compound & system & method & remark & result \\
\hline
amorphous Ta$_{2}$O$_{5}$ film surface with an areal OH density of 4.7/nm² & reaction O-H* + HfCl4 → O-HfCl3* + HCl at a full inhibitor layer of butanethiol (bound by BuSH + OH* → C4H9S* + H2O; 3.1 per nm²), 1.27 nm² supercell, gas pressure 10 Pa & transition-state theory on r2SCAN+rVV10 & not checked against measurements; an unconfirmed saddle; one patch of a glass that a learned potential made; the slab has a lower form; with estimated vibrations & Arrhenius E$_{a}$ of the reaction from the adsorbed state at 250 °C 0.86 eV; log10 of the pre-exponential factor for the reaction from the adsorbed state in s⁻¹ at 250 °C 13.1; log10[k(250 °C)/s⁻¹] for the adsorbed precursor state reacting 4.8; log10 of the reaction probability at 250 °C 0.0 \\
amorphous Si$_{3}$N$_{4}$ with surface densities of 4.3 NH$_{2}$ and 4.3 NH per nm² & reaction N-H* + BuCCH → N-(BuCCH·H)* (BuCCH = 1-hexyne), 1.16 nm² supercell, gas pressure 10 Pa & transition-state theory on r2SCAN+rVV10 & this method missed its lab check on sticking probabilities; its edge-sharing tetrahedra may be unusually reactive; one patch of a glass that a learned potential made; the slab has a lower form; with estimated vibrations & Arrhenius E$_{a}$ of the reaction from the adsorbed state at 250 °C 1.76 eV; log10 of the pre-exponential factor for the reaction from the adsorbed state in s⁻¹ at 250 °C 11.5; log10[k(250 °C)/s⁻¹] for the adsorbed precursor state reacting -5.4; common logarithm of the rate coefficient for the reverse process (per second) at 250 °C -15.1; log10 of the reaction probability at 250 °C -15.9 \\
bare noncrystalline Al$_{2}$O$_{3}$ & reaction aniline → NHPh* + H* (by N-H scission), 1.11 nm² supercell, gas pressure 10 Pa & transition-state theory on optB88-vdW//r2SCAN+rVV10 & r2SCAN+rVV10 missed its lab check on sticking probabilities; one patch of a glass that a learned potential made & Arrhenius E$_{a}$ of the reaction from the adsorbed state at 250 °C 0.86 eV; log10[k(250 °C)/s⁻¹] for the adsorbed precursor state reacting 5.0; common logarithm of the rate coefficient for the reverse process (per second) at 250 °C 5.1; log10(r$_{fwd}$ / s⁻¹) per site at 250 °C, reverse reaction neglected 4.3 \\
bare Cu(111) slab & reaction MoCl5 → MoCl4* + Cl* at a full inhibitor layer of 3-hexyne (bound by hexyne → C6H9* + ½ H2; 2.7 per nm²), less one molecule per cell,, 1.48 nm² supercell, gas pressure 10 Pa & transition-state theory on rev-vdW-DF2//r2SCAN+rVV10 & not checked against measurements; an unconfirmed saddle; the inhibitors move aside, over an unknown barrier; with estimated vibrations & Arrhenius E$_{a}$ of the reaction from the adsorbed state at 400 °C 0.22 eV; log10[k(400 °C)/s⁻¹] for the adsorbed precursor state reacting 11.5; common logarithm of the rate coefficient for the reverse process (per second) at 400 °C 12.2; log10(r$_{fwd}$ / s⁻¹) per site at 400 °C, reverse reaction neglected 4.1 \\
TiN (100), bare & reaction Ru(dmbd)(CO)3 → Ru(CO)3* + dmbd* (Ru(dmbd)(CO)3 = tricarbonyl(2,3-dimethylbutadiene)ruthenium), 1.16 nm² supercell, gas pressure 10 Pa & transition-state theory on r2SCAN+rVV10 & this method missed its lab check on sticking probabilities; from a constrained structure, not a true saddle; with estimated vibrations & Arrhenius E$_{a}$ of the reaction from the adsorbed state at 250 °C 0.72 eV; log10 of the pre-exponential factor for the reaction from the adsorbed state in s⁻¹ at 250 °C 13.1; log10[k(250 °C)/s⁻¹] for the adsorbed precursor state reacting 6.2; common logarithm of the rate coefficient for the reverse process (per second) at 250 °C -4.1; log10 of the reaction probability at 250 °C 0.0 \\
Si(100)-(2×1), with one H on each dimer atom & reaction aniline → NHPh* + H* (by N-H scission, opening one of the surface's Si-Si bonds), 1.18 nm² cell, gas at 10 Pa & transition-state theory on optB88-vdW//r2SCAN+rVV10 & r2SCAN+rVV10 missed its lab check on sticking probabilities; the saddle covers only part of the step & Arrhenius E$_{a}$ of the reaction from the adsorbed state at 250 °C 1.04 eV; log10[k(250 °C)/s⁻¹] for the adsorbed precursor state reacting 1.2; common logarithm of the rate coefficient for the reverse process (per second) at 250 °C -1.0; log10(r$_{fwd}$ / s⁻¹) per site at 250 °C, reverse reaction neglected -6.8 \\
methyl-functionalized amorphous SiO$_{2}$ (model of SiOCH) with 2.8 Si-CH$_{3}$/nm² and 1.4 OH/nm² & reaction O-H* + butanal → O-(butanal·H)*, 1.45 nm² supercell, gas pressure 10 Pa & transition-state theory on ωB97M-V//r2SCAN+rVV10 & r2SCAN+rVV10 missed its lab check on sticking probabilities; one patch of a glass that a learned potential made; the slab may have a lower form & Arrhenius E$_{a}$ of the reaction from the adsorbed state at 250 °C 1.84 eV; log10[k(250 °C)/s⁻¹] for the adsorbed precursor state reacting -5.5; common logarithm of the rate coefficient for the reverse process (per second) at 250 °C -3.7; log10(r$_{fwd}$ / s⁻¹) per site at 250 °C, reverse reaction neglected -11.2 \\
bare Ru(0001) & reaction Hf(OtBu)4 → C16H35HfO4* + H* (by C-H scission; Hf(OtBu)4 = tetrakis(tert-butoxo)hafnium) at a full inhibitor layer of butanethiol (bound by BuSH → C4H9S* + ½ H2; 5.7 per nm²), 1.57 nm² cell, gas at 10 Pa & transition-state theory on optB88-vdW//r2SCAN+rVV10 & not checked against measurements; from a constrained structure, not a true saddle; the inhibitors move aside, over an unknown barrier; with estimated vibrations & Arrhenius E$_{a}$ of the reaction from the adsorbed state at 250 °C 4.80 eV; log10[k(250 °C)/s⁻¹] for the adsorbed precursor state reacting -34.9; log10 of the reaction probability at 250 °C -46.4 \\
bare Pt(111) & reaction Ru(tmm)(CO)3 → Ru(tmm)(CO)2* + CO* (Ru(tmm)(CO)3 = tricarbonyl(trimethylenemethane)ruthenium) at a full inhibitor layer of (dimethylamino)trimethylsilane (bound by SiMe3(NMe2) → SiC5H14N* + ½ H2; 1.8 per nm²), less one molecule per cell,, 1.67 nm² cell, gas at 10 Pa & transition-state theory on rev-vdW-DF2//r2SCAN+rVV10 & not checked against measurements; with estimated vibrations & Arrhenius E$_{a}$ of the reaction from the adsorbed state at 250 °C 0.34 eV; log10[k(250 °C)/s⁻¹] for the adsorbed precursor state reacting 9.8; common logarithm of the rate coefficient for the reverse process (per second) at 250 °C 8.9; log10(r$_{fwd}$ / s⁻¹) per site at 250 °C, reverse reaction neglected 4.2 \\
amorphous HfO2 with 6.7 OH per nm² & reaction O-H* + MoCl5 → O-MoCl4* + HCl at a full inhibitor layer of butylphosphonic acid (bound by BuPO3H2 + OH* → PC4H10O3* + H2O; 3.3 per nm²), 1.19 nm² cell, gas at 10 Pa & transition-state theory on optB88-vdW//r2SCAN+rVV10 & not checked against measurements; a higher saddle may lie on the way; an unconfirmed saddle; one patch of a glass that a learned potential made; with estimated vibrations & Arrhenius E$_{a}$ of the reaction from the adsorbed state at 400 °C 0.86 eV; log10[k(400 °C)/s⁻¹] for the adsorbed precursor state reacting 5.4; common logarithm of the rate coefficient for the reverse process (per second) at 400 °C 9.3; log10 of the reaction probability at 400 °C -6.6 \\
bare W(110) & reaction MoCp2H2 → MoH(C5H5)2* + H* (MoCp2H2 = bis(cyclopentadienyl)dihydridomolybdenum) at a full inhibitor layer of (dimethylamino)trimethylsilane (bound by SiMe3(NMe2) → SiC5H14N* + ½ H2; 2.0 per nm²), 1.48 nm² cell, gas at 10 Pa & transition-state theory on rev-vdW-DF2//r2SCAN+rVV10 & not checked against measurements; from a constrained structure, not a true saddle; the inhibitors move aside, over an unknown barrier; the top may be a constrained point on the way into the layer; with estimated vibrations & Arrhenius E$_{a}$ of the reaction from the adsorbed state at 250 °C 1.12 eV; log10[k(250 °C)/s⁻¹] for the adsorbed precursor state reacting 1.3; common logarithm of the rate coefficient for the reverse process (per second) at 250 °C 0.4; log10 of the reaction probability at 250 °C -11.4 \\
amorphous Si2N2O with 1.7 NH2, 3.4 OH and 3.4 NH per nm² & reaction O-H* + MoO2Cl2 → O-MoO2Cl* + HCl at a full inhibitor layer of (dimethylamino)trimethylsilane (bound by SiMe3(NMe2) + H* → SiC3H9* + C2H7N; 2.5 per nm²), 1.18 nm² cell, gas at 10 Pa & transition-state theory on optB88-vdW//r2SCAN+rVV10 & not checked against measurements; its edge-sharing tetrahedra may be unusually reactive; one patch of a glass that a learned potential made; the slab has a lower form; with estimated vibrations & Arrhenius E$_{a}$ of the reaction from the adsorbed state at 400 °C 1.33 eV; log10[k(400 °C)/s⁻¹] for the adsorbed precursor state reacting 1.1; common logarithm of the rate coefficient for the reverse process (per second) at 400 °C 11.9; log10 of the reaction probability at 400 °C -12.3 \\